Computed values

* CdMg in Pmma, r2SCAN structure, axes b < a < c: LAK + Boltzmann transport with a constant mean free path (remark: the same calculation in r2SCAN missed its lab check) ordinary Hall coefficient for B ∥ a and ω$_{cτ}$ ≪ 1 at 295 K (R$_H$ < 0 for electrons) 1.84 ×10⁻¹⁰ m³/C, ordinary R$_H$ (B ∥ b, B → 0, 295 K) 1.40 ×10⁻¹⁰ m³/C, weak-field ordinary Hall constant at 295 K for a c-axis field (positive if hole-like) 2.48 ×10⁻¹⁰ m³/C, low-field ordinary Hall constant at 295 K, averaged over field directions (positive if hole-like) 1.91 ×10⁻¹⁰ m³/C